With r2SCAN+rVV10, we obtain for single-atom Rh on a suspended graphene sheet with a 4O-substituted divacancy rim (at the saddle point for penetration through the sheet) (remark: the spin state depends on the k-mesh) a Hirshfeld-partitioned spin magnetization on Rh of 0.34 Bohr magnetons and a total magnetic moment of 0.64 Bohr magnetons.